Calculated properties

θ-Al2O3 (C2/m), V(O)–V(O) center
functional: HSE06 hybrid DFT
remark: v_O–v_O(+4) is lower with its parts further apart; v_O–v_O(+4) may not be converged
net magnetic moment of the defect with charge +4: 0 μB

zinc-blende GaAs (F-43m), Ga on As's site next to Se on As's site
functional: HSE06 hybrid DFT
net magnetic moment of the defect with charge 0: 1 μB
net magnetic moment of the defect with charge -1: 0 μB

rhombohedral LaAlO3 (R-3c), Sr on La's site next to a vacancy of O
functional: HSE06 hybrid DFT
remark: a level of Sr_La–v_O may be missing
net magnetic moment of the defect with charge +2: 1 μB

β-Ga2O3 (C2/m), Hf on Ga's site next to a vacancy of O
functional: HSE06 hybrid DFT
net magnetic moment of the defect with charge +1: 0 μB

Si-I, C(i)–C(i) center
functional: HSE06 hybrid DFT
net magnetic moment of the defect with charge 0: 0 μB

diamond (C), As(C)–As(C) center
functional: HSE06 hybrid DFT
net magnetic moment of the defect with charge +2: 0 μB

m-HfO2, O(i)–Nb(Hf) center
functional: HSE06 hybrid DFT
net magnetic moment of the defect with charge +3: 0 μB

low quartz (SiO2), C(O)–Al(Si) center
functional: HSE06 hybrid DFT
remark: Al_Si–C_O(0) is lower with its parts further apart
net magnetic moment of the defect with charge 0: 1 μB

alpha-quartz GeO2 (P3121), P on Ge's site next to interstitial H
functional: HSE06 hybrid DFT
remark: the host may rearrange around P_Ge–H_i(0)
net magnetic moment of the defect with charge 0: 0 μB

monoclinic ZrO2, Sr(Zr)–Cl(O) center
functional: HSE06 hybrid DFT
net magnetic moment of the defect with charge +4: 1 μB
net magnetic moment of the defect with charge +3: 0 μB
net magnetic moment of the defect with charge -1: 0 μB
net magnetic moment of the defect with charge -2: 1 μB